Calculated properties

Si2N2O (Cmc21), (010) surface, 5.5 Å film by RPBE -> ionisation energy 6.19 eV
ilmenite cadmium metastannate, (11-20) facet, d_slab = 11.0 Å by r2SCAN meta-GGA -> ionisation energy 7.12 eV
SrBiO2I (Cmcm), (100) surface, 11.7 Å film by HSEsol -> ionisation energy 6.81 eV
MgSn5O6 (magnesium tin oxide) (Cm), two-dimensional structure, 1-layer by PBE+D3(BJ) (remark: doubtful) -> ionisation energy 5.31 eV
BaCd2Sb2 (barium cadmium antimonide) (P-3m1), (10-11) facet, d_slab = 3.7 Å by DFT-LDA -> ionisation energy 3.96 eV
1T-HfS2 (P-3m1), sheet, 1 layer by optB88-vdW -> ionisation energy 6.77 eV
TlNaF2 (R-3m), (11-20) surface, 5.2 Å film by DFT (PBEsol) -> ionisation energy 4.87 eV
ScIn2Cu3O6 (C2/m), (010) surface, 4.9 Å film by r2SCAN meta-GGA -> ionisation energy 4.55 eV
w-boron nitride, (10-10) facet, d_slab = 4.4 Å by HSE06@PBE -> ionisation energy 6.57 eV
LaAgF4 (lanthanum silver fluoride) (R-3m), (11-20) facet, d_slab = 8.3 Å by PBEsol+D3(BJ) -> ionisation energy 5.05 eV
ordered BiSbS0.5Te0.5Se2 (Pm), two-dimensional structure, 2-layer by HSE06@PBE (remark: doubtful) -> ionisation energy 5.77 eV
zinc(II) selenide, (110)-oriented slab, ~8 Å thick, outermost Se replaced by O by DFT (PBEsol) -> ionisation energy 5.47 eV
CdPdO2 (cadmium palladium oxide) (Pmna), (110) facet, d_slab = 5.3 Å by DFT (PBEsol) -> ionisation energy 5.09 eV
CsO3Cl (Pmn21), (100) facet, d_slab = 16.4 Å by DFT (PBEsol) -> ionisation energy 6.26 eV
Ge2Sn (P-3m1), (11-20) facet, hydrogen-terminated film, 8.6 Å thick by r2SCAN meta-GGA -> ionisation energy 4.64 eV
α-trilithium antimonide, (0001) facet, d_slab = 4.2 Å by RPBE+D3 -> ionisation energy 2.85 eV; vs experiment: Li3Sb (α, Na3As type, P63/mmc): ionisation energy 3.9 eV (photoemissive threshold)